DFT results

| Formula | Functional | W_sep [J/m^2] | Minimum distance across the interface d_min [Å] | Interfacial dipole shift [eV] |
|---|---|---|---|---|
| BN(110) (F-43m)/MgF2(100) (P4_2/mnm) | r2SCAN+rVV10 | 0.616 | 1.51 | 1.71 |